Calculated properties

Q: What does r2SCAN, calibrated give for trigonal Fe₂AlO₆ [P321] (element: Fe)?
A: The isomeric shift of the ⁵⁷Fe Mössbauer line is -0.07 mm/s.

Task: estimate the r2SCAN, calibrated result for ThFe2SiC [Cmcm] (element: Fe).
Answer: isomeric shift of the ⁵⁷Fe Mössbauer line 0.11 mm/s